Computed values

[HISS] V_O centre in the near-interface region of the SiO2/4H-SiC(11-20) system, 3.2 Å into the amorphous SiO2 from interface 1, total charge 0, reaction: Si-Si + H2 → Si-H + H-Si (remark: one path at one site in one model; may include a change elsewhere in the stack; not checked against measurements): forward barrier = 2.80 eV, reverse barrier = 3.14 eV, reaction energy (final less initial state) = -0.34 eV